Computed values

crystal  system  functional  total intrinsic atomic orbital charge on the outer waters [e]
[Sb(H2PO4)(OH)5]⁻ in aqueous solution  octahedral, singlet, ligand bound by 1 phosphoryl O, protonated at phosphoryl O ×2; ligand, in any protonation state: phosphate  ωB97M-V/SMD//B3LYP-D4 with 12 explicit outer waters  -0.19
[Cr(C6H4O2)2(H2O)2]⁻ in aqueous solution  octahedral, quartet, ligand bound by 4 phenolic O; ligand, in any protonation state: catecholate  ωB97M-V/SMD//B3LYP-D4 with 12 explicit outer waters  -0.22
aqueous [Pd(CH2N5)(CH3N5)(OH)(H2O)] complex  square planar, singlet, ligand bound by 2 ring N, protonated at ring N; ligand, in any protonation state: 5-aminotetrazolate  ωB97M-V/SMD//B3LYP-D4 with 12 explicit outer waters  0.00
aqueous [Cd(C5H7O2)(OH)(H2O)3] complex  octahedral, singlet, ligand bound by 2 carbonyl O; ligand, in any protonation state: acetylacetonate  ωB97M-V/SMD//B3LYP-D4 with 12 explicit outer waters  -0.11
[WOF3(OH)(H2O)]⁻ in aqueous solution  octahedral, doublet  ωB97M-V/SMD//B3LYP-D4 with 12 explicit outer waters  -0.09
aqueous [CrO2(C6H7O7)(OH)] complex  tetrahedral, singlet, ligand bound by 1 alcohol O, protonated at carboxyl O ×3; ligand, in any protonation state: citrate  ωB97M-V/SMD//B3LYP-D4 with 12 explicit outer waters  0.22
[Ni(C3H4N2)3(H2O)3]²⁺ in aqueous solution  octahedral, triplet, ligand bound by 3 ring N, protonated at ring N ×3; ligand, in any protonation state: imidazole  ωB97M-V/SMD//B3LYP-D4 with 12 explicit outer waters  0.35
aqueous [Pb(CH2N5)2(H2O)3] complex  roughly square pyramidal, singlet, ligand bound by 2 ring N; ligand, in any protonation state: 5-aminotetrazolate  ωB97M-V/SMD//B3LYP-D4 with 12 explicit outer waters  -0.15